Computed values

* AlCuTi₂ (space group #156), Zn replacing Al (next to 6 Al, 3 Cu and 3 Ti), 1 out of 8: DFT-PBEsol substitution energy E_sub 0.38 eV
* Ga₄Pd₈Y (space group #12), Sn replacing Ga, 1 out of 8: DFT-PBEsol (remark: doubtful: it relaxed to a cell whose proportions differ from the given one's by over 8%) average DOS within approximately ±0.4 eV of the Fermi level 0.418 states/eV per atom
* In2Ga2Al3As7 (space group Cm), neutral As vacancy (site 2 of 7), 56-atom cell: DFT-HSE06 (remark: doubtful) total magnetic moment per cell 0.500 μ_B, highest spin moment of any atom 0.077 μ_B
* ordered Hf₁.₅Zr₀.₅CN (space group #160): PET-OMAD-S (machine-learned potential) volume 11.9 A^3/atom
* Al2BP2As (space group P3m1), (11-20) surface, 9.2 Å film: PBEsol+D3(BJ) conduction band minimum below the vacuum level 4.50 eV
* ordered NbPtS₂Te₁.₅Se₀.₅ (space group #1): r2SCAN+D3(BJ) average distance d_avg from Te to the 3 nearest atoms 2.780 Å
* SnCa₂O₄ (space group #55), Mn replacing Sn, 1 out of 8: DFT-PBEsol substitution energy E_sub 0.48 eV
* NiAs-type CoSb (112̄0), 5.7 Å thick: DFT-PBEsol average DOS within approximately ±0.4 eV of the Fermi level 1.100 states/eV per atom, spin polarisation in the vicinity of the Fermi level -32.14 %, highest spin moment of any atom 0.616 μ_B
* MoCs₂OBr₅ (1 0 0) (space group #107), 7.5 Å thick: HISS calculated E_gap 3.50 eV
* Zn2PAt (space group I-42d): DFT-HSE06 ΔE_f -0.53 eV/atom
* In3AlSe6 (space group Cm), P substituting for Se (site 2 of 6), 1 in 18: HSE06+D3(BJ) (remark: doubtful: it includes the strain energy of another functional's geometry) substitution energy E_sub 2.44 eV
* InGaAl4As6 (space group P3m1), Se substituting for As (site 1 of 6), 1 in 24: DFT-HSE06 calculated widest band gap in the vicinity of the Fermi level 1.090 eV, calculated E_gap (HOMO-LUMO) 0.000 eV
* MnKF₄ (0 1 0) (space group #14), 3.8 Å thick: PBEsol+DMFT max. long-lived d moment (PM state) 3.930 μ_B, largest instantaneous d-electron local moment 3.986 μ_B
* CrRbSe₂ (space group #160), neutral interstitial Cu atom, 28-atom supercell, elemental reference states: DFT-r2SCAN E_form 1.49 eV
* PtAg3Zn4 (space group P4/mmm): DFT-PBEsol B_0 129 GPa
* W5MoIr5Cu (space group Pm), V substituting for W (site 5 of 5), 1 in 10: DFT-r2SCAN average DOS within approximately ±0.4 eV of the Fermi level 0.603 states/eV per atom